{"formula": "Pb6S3Se2Te", "sg": "C2/m", "xc": "CAM-B3LYP", "computed band gap Eg [eV]": 3.3}